Computed values

According to rev-vdW-DF2, a (110)-oriented film of CuWTa<sub>2</sub> (thickness: approx. 9 Å) has a work function of 5.0 eV.